DFT results

Q: What does r2SCAN give for an O atom (bonded to 3 In and 1 Ga at 1.95 to 2.24 Å) in non-crystalline In–Ga–Zn oxide with [In]:[Ga]:[Zn] = 3:1:1 (pristine, quenched model 6) (remark: such values missed their lab check; a learned potential made the glass)?
A: The electric quadrupole coupling constant C_Q of the O-17 nucleus is -1.78 MHz and the asymmetry parameter of the nuclear quadrupole interaction is 0.69.

Task: estimate the LAK on r2SCAN geometries result for an In atom (bonded to 5 O and 1 H; to 6 O without the defect; 2.19 Å from the defect) at an O vacancy holding one H (charge -1; as H on metal; the missing O was bonded to 2 In and 1 Ga; nearest metals Ga at 1.9 Å, In at 2.3 Å, In at 2.3 Å, In at 3.3 Å and In at 3.5 Å) in non-crystalline In–Ga–Zn oxide with [In]:[Ga]:[Zn] = 3:2:1 (remark: such values missed their lab check, which had only other elements; a learned potential made the glass; it may ionize in a larger cell; metals trap two of the electrons, and in HSE06 such forms are almost never as stable as charge +1).
Answer: ¹¹⁵In quadrupolar coupling constant C_Q 169 MHz

Task: estimate the PBE0-D3(BJ) on r2SCAN+rVV10 geometries result for the reaction S-S + NH3 → S-NH2 + H-S of one molecule with one S-S bond in amorphous GeS2 (mean over 3 typical bonds) (remark: barely checked against measurements; a learned potential made the glass; probably about 0.2 eV too low, to judge by coupled cluster on molecules; many such bonds gave no path; at some sites it includes the molecule's move from another atom, where it may react more easily).
Answer: ΔE‡ relative to the molecule's lowest minimum beside the bond 2.18 eV

Task: estimate the optB88-vdW//rev-vdW-DF2 result for Al(CH3CH(CH2)CH3)(dmap) adsorbed on Al/Cu-terminated η2-CuAl(001) (axes b < c < a) (dmap: 1-dimethylamino-2-propoxide) (remark: the same calculation in rev-vdW-DF2 missed its lab check).
Answer: E_f [Al(s)/CH₄(g)/H₂O(g)/NH₃(g)/H₂(g) references] 3.32 eV

Q: What does r2SCAN+rVV10 give for the etch step (*Cl)3(*O)(*OH)ZrCl → the surface without it + ZrCl4(g) (ZrCl4 leaving; once the site has reacted with 4 HCl) on clean monoclinic ZrO₂(001) surface (lateral cell size: 1.07 nm²) (remark: the surface is metastable, as it has a lower form)?
A: The Δμ⊥ per cell (outward positive, post-step minus pre-step surface, any gas product gone) is 0.84 e Å.

Task: estimate the LAK on r2SCAN geometries result for a Ga atom (bonded to 5 O; 2.96 Å from the defect) at interstitial H (charge -1; as H on metal; nearest metals Ga at 1.6 Å, Ga at 2.8 Å, Ga at 2.9 Å, Ga at 3.0 Å and Ga at 3.2 Å) in Ga₂O₃ (amorphous) (remark: such values missed their lab check; a learned potential made the glass; usually not the lowest form at this charge).
Answer: gallium-71 quadrupolar coupling C_Q -14.7 MHz

Task: estimate the transition-state theory on r2SCAN+rVV10 result for the reaction Zn-O-H* + ZrCl4 → Zn-O-ZrCl3* + HCl (next cycle's ligand exchange; following O-H* + ZnMe2 → O-ZnMe* + CH4 and then O-ZnMe* + H2O → O-Zn(OH)* + CH4; the grafted Zn is bonded to one O and one OH of the surface) on α-cristobalite SiO2(101) with 4.9 single silanols per nm² (1.63 nm² cell) (remark: this method missed its lab check on barriers; the products lie above the transition state).
Answer: log10 of the rate constant (s⁻¹) for reaction from the adsorbed state at 100 °C -1.6, log10 of the rate constant (s⁻¹) for reaction from the adsorbed state at 200 °C 1.5, log10 of the rate constant (s⁻¹) for reaction from the adsorbed state at 300 °C 3.6 and log10 of the rate constant (s⁻¹) for reaction from the adsorbed state at 400 °C 5.1

Task: estimate the r2SCAN+rVV10 result for the etch step F2(g) → F (on a further H) + F (on the site's neighbour Si), with the surface's C-Si and C-H parted, which frees HF (the first reaction of F2 near the C-Si back bond of (*Si)3CH) on 4H-SiC(000-1), with one H on each top C atom (0.98 nm² cell) (remark: on the hexagonally stacked one of this polytype's two terraces; the path was followed in a higher electronic state).
Answer: ZPE correction to ΔE_rxn (product relative to separated reactants) 0.05 eV

Q: What does r2SCAN-D4//ωB97X-D3(BJ) give for the reactant complex of the gas-phase ligand exchange Ru(CH2CHCH2)2(cod) + Al(CH3)3 → Ru(CH2CHCH2)(CH3)(cod) + Al(CH2CHCH2)(CH3)2 (singlet; cod: 1,5-cyclooctadiene) (remark: not checked against measurements)?
A: The ΔH(298 K) relative to separated reactants is -34.1 kJ/mol.

Task: estimate the RPBE + harmonic transition-state theory on rescaled rev-vdW-DF2 geometries and vibrations result for hydrogen ingress at the (10-10) face of ruthenium (deeper penetration, 0–2.15 Å → 2.15–4.3 Å, of the weakest-bound H from a 14.4 nm⁻² layer (10 per cell), most stable site to most stable site, other adatoms kept on the surface, no tunneling correction) (remark: not checked against measurements).
Answer: base-10 logarithm of the rate constant in s⁻¹ at 200 °C 5.2, base-10 logarithm of the rate constant in s⁻¹ at 300 °C 6.6 and base-10 logarithm of the rate constant in s⁻¹ at 400 °C 7.6

Task: estimate the r2SCAN result for an In atom (bonded to 5 O; 3.95 Å from the defect) at an O vacancy (charge 0; the missing O was bonded to 2 In and 1 Ga; nearest metals In at 1.7 Å, Ga at 1.8 Å, In at 2.6 Å, Zn at 3.7 Å and Ga at 3.8 Å) in amorphous In-Ga-Zn oxide (In:Ga:Zn = 10:1:1) (remark: such values missed their lab check, which had only other elements; a learned potential made the glass).
Answer: ¹¹⁵In quadrupolar coupling constant C_Q -187 MHz and asymmetry parameter of the nuclear quadrupole interaction 0.84

Q: What does rev-vdW-DF2 give for bond cleavage in SiI₂N(CH₃)₂* to yield N(CH₃)₂* and SiI₂* on the Si-terminated HfSi(210) slab (bulk cell with b < c < a) (remark: not checked against measurements)?
A: The ΔE_rxn (species adsorbed separately) is 0.18 eV.

Q: What does r2SCAN with a full core hole give for an O atom (neighbours Ga at 1.95 Å (which has 5 O), Zn at 2.11 Å (3 O), In at 2.34 Å (5 O), In at 2.36 Å (6 O), In at 2.46 Å (5 O); 2.1 Å from the defect) at an O vacancy (charge 0; the missing O was bonded to 2 In and 1 Zn; nearest metals Zn at 1.3 Å, In at 2.1 Å, In at 2.2 Å, Ga at 2.9 Å and Ga at 3.0 Å) in non-crystalline In–Ga–Zn oxide with [In]:[Ga]:[Zn] = 2:1:3 (remark: such values missed their lab check; a learned potential made the glass)?
A: The oxygen K-edge absorption threshold shift ΔE relative to the same atom in the absence of the defect is -0.29 eV and the O K-edge XAS spectral centroid relative to that of the same atom in the absence of the defect is -0.28 eV.

Task: estimate the rev-vdW-DF2 result for the band of the bend of OH bonded to Ga (one mode per cell) at the reacting site before the step O-H* + O-Si(SiCl3)Cl2* → (O)2Si(SiCl3)Cl* + HCl (earlier: Si2Cl6 binds at O-H and loses Cl as HCl; SiCl3 = trichlorosilyl) on OH-terminated amorphous InGaZnO₄ (6.9 OH nm⁻²) (slab model with a cell area of 1.2 nm²) (remark: such values missed their lab check in r2SCAN+rVV10; one small patch, and a learned potential made the glass).
Answer: harmonic frequency 848 cm⁻¹

Q: What does PW6B95-D3(BJ)//ωB97X-D3(BJ) give for the post-reaction complex of the gas-phase protolysis PtF₆ + CH₃CH(CH₃)OH → Pt(CH₃CH(CH₃)O)F₅ + HF (multiplicity = 3) (remark: not checked against measurements; strong spin-orbit coupling is left out)?
A: The ΔH(298 K) relative to separated reactants is -189.6 kJ/mol.

Task: estimate the optB86b-vdW on r2SCAN geometries result for a Sb-for-N substitution in NbN (niobium nitride) (No. 187) (remark: not checked against measurements).
Answer: dissolution energy of Sb with bulk Sb and N₂ as reference states 10.08 eV